Calculated properties

r2SCAN run on cubic actinium palladium germanide Ac₂PdGe in Fm3̄m finished: formation energy from the elements = -0.73 eV per atom
r2SCAN run on cubic potassium lithium silver fluoride K₂LiAgF₆ in Fm3̄m finished: formation energy from the elements = -2.39 eV per atom
r²SCAN+D4 run on trigonal bismuth oxysulphide in P3̄m1 finished: formation energy from the elements = -1.05 eV per atom
r2SCAN run on hexagonal rubidium zinc beryllium fluoride RbZnBe₃F₉ in P6̄c2 finished: formation energy from the elements = -3.28 eV per atom